hexagonal La2Ni3Sn (P-6m2, no. 187), keeping the La2Ni3Ge lattice; r²SCAN; ρλ product along [001]: 29.03 10⁻¹⁶ Ω m²